When an O atom (in C2H5O2; bonded to C, and to Si of the surface) of reacted acetic acid (turned into C2H5O2 (with H from the slab, on Si)) on dimerized (100) surface of Si$_{0.5}$Ge$_{0.5}$ with (2×1) periodicity and one hydrogen atom adsorbed on each dimer atom (coverage 0.82 × 10¹⁴ cm⁻²) is calculated with r²SCAN+rVV10 (remark: one random arrangement of the alloy; other products may be lower), the bond length O-C is 1.42 Å, the bond length O-Si (to the surface) is 1.66 Å and the height above the adsorbate-free surface's top heavy atom is 1.5 Å.
When dissociative electron attachment to gas-phase CrO$_2$F$_2$ yielding O⁻ and CrOF$_2$ is calculated with CCSD(T)//ωB97X-D3(BJ) (remark: not checked against measurements; some of this molecule's thresholds have a large triples correction), the thermochemical threshold energy at 0 K is 3.08 eV.
We ran r2SCAN on an In atom (bonded to 5 O; 3.97 Å from the defect) at interstitial H (charge -1; as H on metal; nearest metals In at 1.9 Å, In at 2.0 Å, In at 2.8 Å, In at 2.8 Å and In at 3.3 Å) in amorphous In2O3 (remark: not checked against measurements; a learned potential made the glass; usually not the lowest form at this charge; without the cell's charged background, about 0.2 eV higher per unit of positive charge; with the core hole its sign may differ) and found that its initial-state In 1s binding-energy shift (relative to its element's mean in the defect-free film) is 0.05 eV and its initial-state In 1s binding-energy shift (relative to the same atom without the defect) is -0.04 eV.
We ran r²SCAN+rVV10 on TiO$_2$:Al,Sb (rutile, 1 Al_Ti + 1 Sb_Ti in 16 f.u.) (lowest arrangement found, stress-free, space group Fmm2, the ideal rutile cell's axes a ≤ b) (remark: not checked against measurements) and found that its lattice constant a is 4.579 Å, its lattice constant b is 4.579 Å, its lattice constant c is 2.954 Å, its volume per formula unit is 30.97 Å³ and its largest deviation of a cell angle from 90° is 0.1 degrees.
When H diffusion along the coincidence interface of Ru(0001) with Ti-terminated TiN(111) (matched at 16:13 surface cells, rotated by 13.9°, TiN strained by 0.3% and 0.3%) is calculated with PBEsol (remark: the same calculation in r2SCAN missed its lab check; an idealized interface), the energy of the substitutional H above the most stable state of H there is 1.73 eV and the energy of the interstitial H above the most stable state of H there is 0.00 eV.
We ran r²SCAN+rVV10 on layered hexagonal (held flat) GaN with Ca on 4.17% of the cation sites and Si on 4.17% of the cation sites (stress-free, one quasi-random Ga44Ca2Si2N48 cell) (remark: not checked against measurements) and found that its lattice constant a is 3.324 Å and its lattice constant c is 4.659 Å.
When the gas-phase dissociation SeMe(CF3) → Se(CF3) + CH3 is calculated with r²SCAN-D4//ωB97X-D3(BJ) (remark: not checked against measurements), the bond dissociation energy at 0 K is 2.64 eV.
When H$_2$ on hydroxylated monoclinic ZrO$_2$($\bar{1}$11) with 4.5 bridging OH per nm² (non-dissociative adsorption, θ = 0.75 nm⁻²) is calculated with RPBE-D3//r²SCAN+rVV10 (remark: not checked against measurements), the adsorption energy (negative if bound) is -0.13 eV.